Calculated properties

According to rev-vdW-DF2, arsenic replacing tellurium (AsTe) (next to 6 Ge) in trigonal Sc₂Ge₂Te₅ (P3̄m1) (substitution level 1/20) has an energy of substitution of 0.47 eV. According to PBEsol, yttrium replacing magnesium (YMg) in orthorhombic MgZnO₂ (Pmc2₁) (substitution level 1/8) (remark: doubtful) has an energy of substitution of -0.66 eV. According to PBE+D3, S substituting for Br (next to 3 Pb) in Pb2SnBr2I4 (P3m1) (1 in 8) (remark: doubtful: it includes the strain energy of another functional's geometry) has an energy of substitution of 2.26 eV. According to PBEsol, a substitutional molybdenum atom (MoRe) in hexagonal close-packed Re (substitution level 1/36) has an energy of substitution of 0.51 eV.